Calculations on an O atom (bonded to 2 Ga and 1 Zn at 1.88 to 1.94 Å) in amorphous form of InGaZnO4 (quenched structure 3, no defects) with HSE06 on r2SCAN geometries (remark: such values missed their lab check; a learned potential made the glass) yield a ¹⁷O C_Q of 5.44 MHz.